DFT results

Calculations on LaCeH4 (R-3m, no. 166) with PET-OMat-S (machine-learned potential) yield an E_f of -0.59 eV/atom. Calculations on Mn2CsB2 (I4/mmm, no. 139) with BLYP (remark: doubtful: it includes the strain energy of another functional's geometry) yield an E_f of 0.06 eV/atom. Calculations on Bi2Zn3S2Cl8 (C2/m, no. 12) with r²SCAN+D3(BJ) yield an average electron effective mass of 0.78 m₀. With r2SCAN, we obtain for FePdRb3O4 (Cmcm, no. 63) a net magnetic moment μ of 0.00 μB/atom. With PET-OMat-S (machine-learned potential), we obtain for PbZnSc2 (P4/mmm, no. 123) (+4.5% uniaxial strain along [100], other dimensions held) a min. optical phonon freq. at Γ (imag. as negative) of 71.85 cm⁻¹. With HSE06@PBE, we obtain for ordered GaTe0.125Se0.875 (P3m1, no. 156) (+0.5% uniaxial strain along [11-20]) a calculated bandgap energy of 1.16 eV. With rSCAN, we obtain for In2GaP3 (P3m1) (on the lattice of In2GaAs3) a calculated bandgap energy of 0.37 eV. Calculations on ordered GaP0.5As0.5 (P3m1, no. 156) (on the lattice of In2PAs) with r2SCAN yield an average nearest-neighbor distance ⟨d_NN⟩ of 2.569 Å and an average nearest-neighbor distance at the 4-coordinate Ga site of 2.601 Å.